DFT results

Within SevenNet-l3i5 (machine-learned potential), VLiF₄ in No. 109 (biaxially strained by +1.2% in the (100) plane) is found to have a strain energy E_s of 1.314 meV atom⁻¹ and an average in-plane stress (σ_xx + σ_yy)/2 (tensile > 0) of 1.496 GPa.

Li2TaAsO6 in P4/m was studied in PET-OMAD-S (machine-learned potential), where its isotropic shear modulus μ (Hill approximation) equals 112.7 GPa, its Hill-averaged Young's modulus equals 276.6 GPa, its elastic stiffness constant C11 equals 279.5 GPa, its elastic stiffness constant C12 equals 134.8 GPa, its elastic stiffness constant C13 equals 61.59 GPa and its elastic stiffness constant C33 equals 460.5 GPa.

Ni4AgCuSn2 in Pm (+3% shear strain between [001] and [010]) was studied in PW91, where its DOS within ~0.2 eV of E_F equals 0.589 states/eV per atom.

In₂Ti₄BO in No. 164 was studied in MACE-MPA-0 (machine-learned potential), where its bulk modulus equals 127 GPa.